When Nb3Pd (Cmmm) is calculated with WC (remark: doubtful: it includes the strain energy of another functional's geometry), the total energy with respect to the Pm-3n structure is -21.48 meV atom⁻¹.